Simulation summary

At the r2SCAN+D3(BJ) level, the (100) surface plane of SrMgAgSn₂ (No. 119) (d_slab = 11.5 Å) shows a mean density of states in a window of roughly ±0.2 eV centred on E_F of 0.288 states/eV per atom.

At the DFT-PBEsol level, the (101) surface plane of Hf₂Ru (No. 123) (d_slab = 12.3 Å) shows a mean density of states in a window of roughly ±0.2 eV centred on E_F of 0.819 states/eV per atom.

According to DFT (LDA), a (010) slab of MgIn₃Sn₂ (around 14 Å in thickness, indices relative to the ordered structure's axes, outermost Sn exchanged for Sb) (remark: doubtful) has a mean density of states in a window of roughly ±0.2 eV centred on E_F of 0.392 states/eV per atom.

At the DFT-r2SCAN level, BaRuPtO6 (P312) shows a mean density of states in a window of roughly ±0.2 eV centred on E_F of 0.363 states/eV per atom, a spin polarization ratio near the Fermi energy of 98.72 % and a highest spin magnetic moment among all atomic sites of 1.307 Bohr magnetons.

According to DFT-HSE06, a (10-11) slab of Cr₈Ru₅ (~8 Å thick, outermost Cr replaced by Ta) has a mean density of states in a window of roughly ±0.2 eV centred on E_F of 0.755 states/eV per atom.

At the DFT-PBEsol level, the (110) surface plane of RuNi₂Cu (No. 123) (d_slab = 7.3 Å) (remark: doubtful) shows a mean density of states in a window of roughly ±0.2 eV centred on E_F of 1.368 states/eV per atom.

At the SG4 level, the (010) surface of Ba2PtAuAl4 (Amm2) (10.7 Å film) shows a mean density of states in a window of roughly ±0.2 eV centred on E_F of 0.576 states/eV per atom.

According to DFT-r2SCAN, TmIn3 (Pm-3m) has a mean density of states in a window of roughly ±0.2 eV centred on E_F of 1.940 states/eV per atom, a Fermi velocity averaged over the Fermi surface of 2.148 10⁵ m/s, a spin polarization ratio near the Fermi energy of -78.25 % and a highest spin magnetic moment among all atomic sites of 1.388 Bohr magnetons.

According to OFR2, PuPt₂Si₂ (No. 129) (remark: not the ground state) has a mean density of states in a window of roughly ±0.2 eV centred on E_F of 1.412 states/eV per atom, a spin polarization ratio near the Fermi energy of 62.48 % and a highest spin magnetic moment among all atomic sites of 4.951 Bohr magnetons.

At the OFR2 level, the (100) surface plane of Ti₂VPd₈ (No. 12) (d_slab = 13.1 Å) shows a mean density of states in a window of roughly ±0.2 eV centred on E_F of 0.756 states/eV per atom.

At the DFT-HSE06 level, a (110) slab of V₃W₆Cr₂ (thickness: approx. 8 Å, indexing: ordered cell) shows a mean density of states in a window of roughly ±0.2 eV centred on E_F of 0.566 states/eV per atom.

At the DFT-HSE06 level, LaPd₅Ag₂ (No. 139) shows a mean density of states in a window of roughly ±0.2 eV centred on E_F of 0.189 states/eV per atom.

According to DFT-PBEsol, the (100) surface plane of Sc₂Zn₂Al (No. 127) (d_slab = 13.4 Å) has a mean density of states in a window of roughly ±0.2 eV centred on E_F of 0.795 states/eV per atom.

At the WC level, a (101) film of Ag2In (about 8 Å thick ({610} on the underlying cubic axes)) shows a mean density of states in a window of roughly ±0.2 eV centred on E_F of 0.379 states/eV per atom.

At the AM05 level, the (100) surface of Ta2Co2Al (P4/mbm) (10.2 Å film) shows a mean density of states in a window of roughly ±0.2 eV centred on E_F of 0.795 states/eV per atom.

According to DFT-HSE06, a (001) slab of WMoIrAg (thickness: approx. 10 Å, indexing: ordered cell) has a mean density of states in a window of roughly ±0.2 eV centred on E_F of 0.734 states/eV per atom.

At the OFR2 level, the (100) surface plane of PdAu₂In (No. 119) (d_slab = 10.3 Å) (remark: doubtful) shows a mean density of states in a window of roughly ±0.2 eV centred on E_F of 0.459 states/eV per atom.

According to DFT-HSE06, CrMn2Si (P4/mmm) has a mean density of states in a window of roughly ±0.2 eV centred on E_F of 0.202 states/eV per atom and a Fermi velocity averaged over the Fermi surface of 4.965 10⁵ m/s.

According to DFT-PBEsol, the (11-20) surface plane of Y₄InSnC₂ (No. 187) (d_slab = 7.1 Å) (remark: doubtful) has a mean density of states in a window of roughly ±0.2 eV centred on E_F of 0.584 states/eV per atom.

At the HISS level, the (010) surface plane of SrZnSn₂ (No. 11) (d_slab = 9.0 Å) (remark: doubtful) shows a mean density of states in a window of roughly ±0.2 eV centred on E_F of 0.263 states/eV per atom.

At the DFT-HSE06 level, AuCu₅ (No. 189) shows a mean density of states in a window of roughly ±0.2 eV centred on E_F of 0.238 states/eV per atom.

According to HSE12, the (110) surface of TaNbCo (Fmmm) (8.5 Å film) has a mean density of states in a window of roughly ±0.2 eV centred on E_F of 0.578 states/eV per atom.

According to DFT-PBEsol, the (001) surface of Sc2TiNbGe2 (P-4m2) (14.6 Å film) has a mean density of states in a window of roughly ±0.2 eV centred on E_F of 0.694 states/eV per atom.

At the DFT-HSE06 level, the (10-10) surface plane of Sr₂Ni₃ (No. 164) (d_slab = 3.5 Å) shows a mean density of states in a window of roughly ±0.2 eV centred on E_F of 0.463 states/eV per atom, a spin polarization ratio near the Fermi energy of 16.97 % and a highest spin magnetic moment among all atomic sites of 0.909 Bohr magnetons.